Simulation summary

## Na3MgHP2O8 (space group P-1), holes
r²SCAN + spin-orbit coupling results
Seebeck coefficient at 600 K and a carrier concentration of 1e+18 cm⁻³: 778 uV/K
Seebeck coefficient at 600 K and a carrier concentration of 1e+19 cm⁻³: 580 uV/K
Seebeck coefficient at 600 K and a carrier concentration of 1e+20 cm⁻³: 382 uV/K
Seebeck coefficient at 600 K and a carrier concentration of 1e+21 cm⁻³: 188 uV/K

## Zn2OS (space group #122), conduction electrons
HSE06 + spin-orbit coupling results
Seebeck coefficient at 600 K and a carrier concentration of 1e+18 cm⁻³: -383 uV/K
Seebeck coefficient at 600 K and a carrier concentration of 1e+19 cm⁻³: -195 uV/K
Seebeck coefficient at 600 K and a carrier concentration of 1e+20 cm⁻³: -62 uV/K

## RhZrP (space group #62), conduction electrons
HSE06 + spin-orbit coupling results
Seebeck coefficient at 600 K and a carrier concentration of 1e+18 cm⁻³: -1 uV/K
Seebeck coefficient at 600 K and a carrier concentration of 1e+19 cm⁻³: -4 uV/K
Seebeck coefficient at 600 K and a carrier concentration of 1e+20 cm⁻³: -34 uV/K
Seebeck coefficient at 600 K and a carrier concentration of 1e+21 cm⁻³: -36 uV/K

## Ca3W2N6 (space group I4/mmm), holes
HSE06 + spin-orbit coupling results
Seebeck coefficient at 600 K and a carrier concentration of 1e+18 cm⁻³: -2 uV/K
Seebeck coefficient at 600 K and a carrier concentration of 1e+19 cm⁻³: -2 uV/K
Seebeck coefficient at 600 K and a carrier concentration of 1e+20 cm⁻³: -1 uV/K
Seebeck coefficient at 600 K and a carrier concentration of 1e+21 cm⁻³: 6 uV/K

## CsLiN2H4 (space group #180), conduction electrons
r²SCAN + spin-orbit coupling results
Seebeck coefficient at 600 K and a carrier concentration of 1e+18 cm⁻³: -487 uV/K
Seebeck coefficient at 600 K and a carrier concentration of 1e+19 cm⁻³: -292 uV/K
Seebeck coefficient at 600 K and a carrier concentration of 1e+20 cm⁻³: -121 uV/K

## KH2PO4 (space group P-1), electrons
r²SCAN + spin-orbit coupling results
Seebeck coefficient at 600 K and a carrier concentration of 1e+18 cm⁻³: -500 uV/K
Seebeck coefficient at 600 K and a carrier concentration of 1e+19 cm⁻³: -304 uV/K
Seebeck coefficient at 600 K and a carrier concentration of 1e+20 cm⁻³: -128 uV/K

## PrRhGe3 (space group I4mm), electrons
hybrid DFT (HSE06) results
Seebeck coefficient at 600 K and a carrier concentration of 1e+18 cm⁻³: 0 uV/K
Seebeck coefficient at 600 K and a carrier concentration of 1e+19 cm⁻³: 0 uV/K
Seebeck coefficient at 600 K and a carrier concentration of 1e+20 cm⁻³: 0 uV/K
Seebeck coefficient at 600 K and a carrier concentration of 1e+21 cm⁻³: 0 uV/K

## SnTi4O10 (space group #2), holes in the valence band
HSE06 + spin-orbit coupling results
Seebeck coefficient at 600 K and a carrier concentration of 1e+18 cm⁻³: 658 uV/K
Seebeck coefficient at 600 K and a carrier concentration of 1e+19 cm⁻³: 460 uV/K
Seebeck coefficient at 600 K and a carrier concentration of 1e+20 cm⁻³: 265 uV/K
Seebeck coefficient at 600 K and a carrier concentration of 1e+21 cm⁻³: 103 uV/K

## BiMgO3 (space group R3), electrons
HSE06 + spin-orbit coupling results
Seebeck coefficient at 600 K and a carrier concentration of 1e+18 cm⁻³: -600 uV/K
Seebeck coefficient at 600 K and a carrier concentration of 1e+19 cm⁻³: -402 uV/K
Seebeck coefficient at 600 K and a carrier concentration of 1e+20 cm⁻³: -213 uV/K
Seebeck coefficient at 600 K and a carrier concentration of 1e+21 cm⁻³: -73 uV/K

## BiLa3O7 (space group #63), holes in the valence band
r²SCAN + spin-orbit coupling results
Seebeck coefficient at 600 K and a carrier concentration of 1e+18 cm⁻³: 713 uV/K
Seebeck coefficient at 600 K and a carrier concentration of 1e+19 cm⁻³: 515 uV/K
Seebeck coefficient at 600 K and a carrier concentration of 1e+20 cm⁻³: 319 uV/K
Seebeck coefficient at 600 K and a carrier concentration of 1e+21 cm⁻³: 140 uV/K

## PbAgEr (space group #189), holes in the valence band
hybrid DFT (HSE06) results
Seebeck coefficient at 600 K and a carrier concentration of 1e+18 cm⁻³: -12 uV/K
Seebeck coefficient at 600 K and a carrier concentration of 1e+19 cm⁻³: -12 uV/K
Seebeck coefficient at 600 K and a carrier concentration of 1e+20 cm⁻³: -8 uV/K
Seebeck coefficient at 600 K and a carrier concentration of 1e+21 cm⁻³: 44 uV/K

## SnAlInF6 (space group #8), holes in the valence band
r²SCAN + spin-orbit coupling results
Seebeck coefficient at 600 K and a carrier concentration of 1e+18 cm⁻³: 811 uV/K
Seebeck coefficient at 600 K and a carrier concentration of 1e+19 cm⁻³: 612 uV/K
Seebeck coefficient at 600 K and a carrier concentration of 1e+20 cm⁻³: 414 uV/K
Seebeck coefficient at 600 K and a carrier concentration of 1e+21 cm⁻³: 213 uV/K

## Ba2SrB2O6 (space group #12), holes in the valence band
r²SCAN + spin-orbit coupling results
Seebeck coefficient at 600 K and a carrier concentration of 1e+18 cm⁻³: 780 uV/K
Seebeck coefficient at 600 K and a carrier concentration of 1e+19 cm⁻³: 582 uV/K
Seebeck coefficient at 600 K and a carrier concentration of 1e+20 cm⁻³: 385 uV/K
Seebeck coefficient at 600 K and a carrier concentration of 1e+21 cm⁻³: 199 uV/K

## Al2CaSi2 (space group #164), holes in the valence band
HSE06 + spin-orbit coupling results
Seebeck coefficient at 600 K and a carrier concentration of 1e+18 cm⁻³: -49 uV/K
Seebeck coefficient at 600 K and a carrier concentration of 1e+19 cm⁻³: -46 uV/K
Seebeck coefficient at 600 K and a carrier concentration of 1e+20 cm⁻³: -2 uV/K
Seebeck coefficient at 600 K and a carrier concentration of 1e+21 cm⁻³: 52 uV/K

## Mg2GeS4 (space group #62), holes in the valence band
r²SCAN + spin-orbit coupling results
Seebeck coefficient at 600 K and a carrier concentration of 1e+18 cm⁻³: 714 uV/K
Seebeck coefficient at 600 K and a carrier concentration of 1e+19 cm⁻³: 516 uV/K
Seebeck coefficient at 600 K and a carrier concentration of 1e+20 cm⁻³: 324 uV/K
Seebeck coefficient at 600 K and a carrier concentration of 1e+21 cm⁻³: 155 uV/K

## V5K3O14 (space group #157), conduction electrons
r²SCAN + spin-orbit coupling results
Seebeck coefficient at 600 K and a carrier concentration of 1e+18 cm⁻³: -758 uV/K
Seebeck coefficient at 600 K and a carrier concentration of 1e+19 cm⁻³: -559 uV/K
Seebeck coefficient at 600 K and a carrier concentration of 1e+20 cm⁻³: -361 uV/K
Seebeck coefficient at 600 K and a carrier concentration of 1e+21 cm⁻³: -163 uV/K